Simulation summary

We ran HSE06 on r2SCAN geometries on an O atom (bonded to 4 In; 3.64 Å from the defect) at interstitial H (charge -1; as a hydroxyl; nearest metals Zn at 2.6 Å, In at 2.6 Å, In at 2.7 Å, In at 2.8 Å and In at 2.8 Å) in amorphous In-Zn mixed oxide with a molar In-to-Zn ratio of 5:1 (remark: such values missed their lab check; a learned potential made the glass; it may ionize in a larger cell; metals trap two of the electrons, and in HSE06 such forms are almost never as stable as charge +1; includes a lasting rearrangement of the glass) and found that its ¹⁷O quadrupole coupling constant (C_Q) is -1.29 MHz.

When Co on Si's site in 3C-SiC (F-43m) (net spin 1 μB at charge 0 and 2 μB at charge -1, in a metastable form at charge -1) is calculated with DFT-r2SCAN (remark: this method missed its lab check), the charge-state transition level (0/-) referenced to the VBM is 1.34 eV and the charge-state transition level (0/-) under the CBM is 0.38 eV.

We ran r2SCAN with a full core hole on an O atom (neighbours Ga at 1.86 Å (which has 5 O), Ga at 1.90 Å (5 O), In at 2.27 Å (6 O)) in amorphous indium gallium zinc oxide with an atomic ratio of In:Ga:Zn = 3:2:1 (quenched structure 8, no defects, broadening of 1 eV, energy axis shifted so the ZnO peak matches experiment) (remark: not checked against measurements; a learned potential made the glass) and found that its O K-edge absorption cross section at the 1st of 3 peaks is 0.92 Mb, its absolute height of the 2nd of 3 peaks in the oxygen K-edge absorption spectrum is 0.78 Mb and its O K-edge XANES intensity at the top of peak 3 of 3 (as a cross section) is 0.93 Mb.

When a C atom (bonded to 3 C, and to Rh of the surface) of intact adsorbed Ru(EtCp)2 on bare Rh(111) surface (areal coverage of 1.01 per square nanometer) is calculated with r2SCAN+rVV10 (remark: partly dissociated, with a bond stretched by over 18%), the smallest bond length d(C–C) is 1.43 Å, the largest bonded C–C distance is 1.51 Å, the r(C_ads–Rh_surf) is 2.19 Å and the height relative to the topmost heavy atom of the surface before adsorption is 2.2 Å.

We ran HISS on the Si_2O≡Si• dangling bond with added NH2, near the HfO2/Si(001) interface (interface 2 (lower Si(001) face in contact with HfO2), 0.6 Å into the Si) (remark: one site in one model; the site was built around H, so may be tight; a lower structure may be missing; the passivant also bonds to other atoms; its depth differs with its charge; not checked against measurements) and found that its BE relative to a free NH2 radical (positive = bound), charge state 0 initial and final is 4.31 eV, its binding energy (bound if positive) w.r.t. the free NH2 radical, p-type limit with E_F at the VBM of Si is 3.85 eV, its binding energy (positive if bound) relative to a free NH2 radical, Fermi level at mid-gap of Si is 4.31 eV and its ΔE_b (positive if bound) vs. free •NH2, E_F = E_c of Si is 4.24 eV.

When a shorted capacitor of polar (Pca21) ZrO2 (111) between Au(111) electrodes (6 cation planes thick, fcc Au strained to fit the film, abrupt single-domain model, polarization counted from cubic fluorite) is calculated with LDA on r2SCAN+rVV10 geometries (remark: the same calculation in HSE06 missed its lab check; the electrode is strained by up to 6.8%; an electrode reconstructed), the electron barrier height for polarization directed away from the interface is 1.85 eV, the electron Schottky barrier height with polarization pointing toward the interface is 1.57 eV, the Schottky barrier for holes Φ_Bp (P away from the contact) is 1.96 eV and the hole barrier height for polarization directed toward the interface is 2.24 eV.

When K at the Mg position (K_Mg) in ordered Mg0.25Zn0.75Se (P-43m) (ordered phase of the alloy) is calculated with DFT-HSE06, the K–Se nearest-neighbour bond length for charge +1 is 2.94 Å, the Δr(K) from the lattice site, q = +1 is 1.27 Å, the K–Se nearest-neighbour bond length for charge -1 is 2.86 Å and the Δr(K) from the lattice site, q = -1 is 0.09 Å.

We ran HSE06 on r2SCAN geometries on an O atom (bonded to 1 In and 2 Ga; 3.83 Å from the defect) at an O vacancy (charge 0; the missing O was bonded to 1 Ga and 3 Zn; nearest metals Zn at 1.5 Å, Ga at 2.2 Å, Zn at 2.4 Å, Zn at 2.6 Å and Ga at 3.1 Å) in amorphous indium gallium zinc oxide with an atomic ratio of In:Ga:Zn = 1:3:6 (remark: such values missed their lab check; a learned potential made the glass; it may ionize in a larger cell) and found that its ¹⁷O quadrupole coupling constant (C_Q) is 5.02 MHz.

When P on Te's site next to a vacancy of Te in zinc-blende CdTe (F-43m) (charge +1, Cs symmetry, local vibrational mode: the 3rd highest of 4 found about its light atoms, mainly a stretch of Cd-P) is calculated with DFT-r2SCAN, the mode kinetic energy fraction on the defect P is 0.85, the kinetic energy fraction of the mode localized on a Cd neighbor at 2.52 Å from the defect P is 0.11, the kinetic energy fraction of the mode localized on a Cd neighbor at 2.46 Å from the defect P is 0.03 and the vibration angle of the defect's P atom from a ⟨111⟩ direction is 16 deg.

We ran PBE0-D3(BJ) on r2SCAN+rVV10 geometries on the reaction Ge-Se + HF → Ge-F + H-Se of one molecule with one Ge-Se bond in GeSe in non-crystalline form (one site chosen for a low TS energy: bond length 2.37 Å, Ge under attack bound to 2 Se and 2 Ge, departing Se bound to 2 Ge, ∠Ge–Se–Ge = 113°) (remark: a learned potential made the glass; the highest of 2 saddles; the attacked bond doesn't fully break) and found that its calculated transition-state band gap at Γ is 2.00 eV.

We ran rev-vdW-DF2 on AlCl3 on Al/Co-terminated CoAl(110) with 3.3 preadsorbed PF3 per nm² (surface cell area 0.91 nm²) (remark: this method missed its lab check on clean surfaces) and found that its ΔE_ads (negative for stable adsorption) is -1.91 eV.

When an adsorbed Pt monomer at a type-B step (triangular microfacet) on Mg(0001) is calculated with RPBE (remark: the adatom is metastable, as it's lower once it enters or rearranges the surface), the energy at the lower step edge relative to the terrace is -0.899 eV.

We ran LC-ωPBE-D3(BJ)/SMD//B3LYP-D4 on F⁻ attack on Si(SiH3)3–H (molecular model of silicon) in water with rupture of the Si–H bond (no extra explicit H2O, [etchant] = 1 M, associative mechanism) (remark: this method missed its lab check; the change with temperature is unreliable; rough, as its top isn't a saddle; with so few waters the barrier may be far off) and found that its log10 k (Eyring, per bond, k in s⁻¹, 80 °C, 1 M etchant) is -1.1.

When a Zn atom (bonded to 4 O; 3.12 Å from the defect) at an O vacancy with one H 3.0 Å away (charge -1; as H on metal; the missing O was bonded to 1 In and 2 Zn; the metals nearest to the vacant site are In at 1.5 Å, Zn at 1.7 Å, Zn at 2.6 Å, Ga at 3.1 Å and Zn at 3.1 Å) in amorphous indium gallium zinc oxide with an atomic ratio of In:Ga:Zn = 1:1:4 is calculated with DFT-r2SCAN (remark: such values missed their lab check; a learned potential made the glass; metals trap two of the electrons, and in HSE06 such forms are almost never as stable as charge +1), the electric quadrupole interaction constant C_Q(⁶⁷Zn) is 22.6 MHz and the η_Q is 0.57.

We ran DFT-HSE06 on Pb at the Zr position (Pb_Zr) in monoclinic ZrO2 (P2_1/c) (total magnetic moment 1 μB for q = +1 and 0 μB for q = 0) (remark: such values missed their lab check) and found that its effective phonon energy at charge +1, +1/0 configuration coordinate is 32 meV, its lattice relaxation energy in charge state 0, starting from the relaxed structure of charge state +1 is 1.48 eV, its Huang–Rhys S of the final charge state 0 after a vertical transition at the geometry of charge state +1 is 35, its effective phonon energy at charge 0, +1/0 configuration coordinate is 38 meV and its FWHM at 0 K of the luminescence from electron capture by a centre of charge +1 is 0.67 eV.

We ran DD-r2SCAN on Y at the Ca position (Y_Ca) in fluorite CaF2 (N↑ − N↓ equivalent to 1 μB at q = 0 and 0 μB at q = -1, higher-lying local minimum at q = 0) (remark: one charge is never the lowest (negative U)) and found that its charge-state transition level (0/-) referenced to the VBM is 10.91 eV and its charge-state transition level (0/-) under the CBM is 1.85 eV.

When Zr on Si's site next to interstitial F in alpha-quartz SiO2 (P3221) (in its lowest form at each charge) is calculated with DFT-r2SCAN (remark: not checked against measurements), the charge-state transition level (0/-) referenced to the VBM is 1.20 eV, the pressure coefficient of ε(0/-1) − E_V is 90 meV/GPa and the pressure dependence of the (0/-1) level depth below E_C, d(E_C − E_T)/dP is 3 meV/GPa.

When the reaction SiOC(CH3)(CHC(CH3)(O))* → acac* + Si* on Co/Si-terminated CoSi2(110) (acac: acetylacetonate) is calculated with harmonic transition-state theory on optB88-vdW//rev-vdW-DF2 (remark: the same calculation in rev-vdW-DF2 missed its lab check on barriers), the log10 of the forward rate constant in s⁻¹ at 200 °C is 9.6, the log10 of the forward rate constant in s⁻¹ at 300 °C is 10.0, the log10 of the forward rate constant in s⁻¹ at 400 °C is 10.3 and the 300 °C reverse rate constant per site at unit coverages, log10(k/s⁻¹) is 7.5.

When the defect formed when C substituted on the Al site rearranges in Al5Mo (R-3c) (started at Al(12c)) is calculated with r2SCAN + defect scattering theory (remark: not checked against measurements; a host atom left its site as it relaxed; another form has nearly the same energy), the orientationally averaged specific residual resistivity (dilute limit) is 53.2 μΩ cm per at.%, the dilute-limit defect resistivity per at.% for current along a is 58.3 μΩ cm per at.% and the c-axis residual resistivity per atomic percent in the dilute limit is 43.1 μΩ cm per at.%.

We ran HSE06 on r2SCAN geometries on B-substituted GaN (P63mc, Ga-site dopant fraction 6.25%, dopant concentration 2.7×10²¹ cm⁻³) (non-SOC calculation, ordered array of neutral impurities, host at its undoped r2SCAN lattice constants) (remark: not checked against measurements) and found that its valence-band shift ΔE_v relative to the undoped crystal, aligned at the host cores is 0.056 eV, its Bloch spectral weight of the VB edge is 94 %, its VBM weight on B is 0.2 %, its conduction-band shift ΔE_c relative to the undoped crystal, aligned at the host cores is -0.107 eV, its spectral weight retained by the conduction band edge is 94 % and its percentage contribution of boron to the conduction band minimum (CBM) is 3.4 %.

When Br on S's site in Zn4SeS3 (P-43m) (an ordered alloy, in the growth that favours it most, with chemical potentials relative to the elements of -1.57 eV for Br and -1.97 eV for S) is calculated with r2SCAN with HSE06 band edges (remark: not checked against measurements), the defect formation energy of the +1 charge state for E_F at the valence band edge is -1.37 eV, the defect formation energy of the -1 charge state for E_F at the valence band edge is 4.77 eV and the formation energy ΔE_f with the Fermi level at the center of the bandgap is 0.14 eV.

When an added boron atom in amorphous WN (in one cell, at the highest saddle of the easiest endless path, with nearby atoms N 1.43, W 2.11, W 2.43, W 2.55, W 2.59, W 2.69 Å away) is calculated with DFT-r2SCAN (remark: a learned potential made the glass), the imaginary mode frequency of B, lowest of three, host atoms frozen is 238 cm^-1, the partial-Hessian vibrational frequency (only the B atom displaced, middle of three modes) is 434 cm^-1 and the wavenumber of the highest of three localised boron modes in a rigid host is 873 cm^-1.

We ran RPBE//r2SCAN+rVV10 on the reaction H(surface) + HCl(g) → Cl(surface) + H2(g) on Ge(110), with one H on each top Ge atom, after replacing 6.6 H per nm² by Cl (1.36 nm² cell) (remark: r2SCAN+rVV10 missed its lab check on metals) and found that its mean differential reaction energy over the range from zero to this coverage is -0.29 eV and its avg. reaction energy, initial coverage 4.4 nm⁻², final coverage as stated is -0.05 eV.

When an O atom (bonded to 3 Ga; 2.91 Å from the defect) at an O vacancy (charge +2; the missing O was bonded to 3 Ga; nearest metals Ga at 1.8 Å, Ga at 2.1 Å, Ga at 2.4 Å, Ga at 2.8 Å and Ga at 3.3 Å) in am-Ga2O3 is calculated with LAK on r2SCAN geometries (remark: such values missed their lab check; a learned potential made the glass; the structure isn't a minimum in HSE06; includes a lasting rearrangement of the glass), the ¹⁷O quadrupole coupling constant (C_Q) is 5.06 MHz.